DFT results

Task: estimate the HISS result for a (001)-oriented lithium peroxide surface (Pnma, No. 62) (15.4 Å thick film) (remark: doubtful: it includes the strain energy of another functional's geometry).
Answer: surface formation energy 1.0 J/m^2

Task: estimate the HISS result for CaY2Au2CuIn3 (Amm2, No. 38).
Answer: DOS near E_F (about ±0.2 eV) 0.308 states/eV per atom

Task: estimate the DFT-r2SCAN result for CsRbInBiI6 (R3, No. 146).
Answer: formation energy -1.2 eV/atom

Task: estimate the MEAM (force field) result for Pd7Cu5 (C2/m).
Answer: volume 13 Å³/atom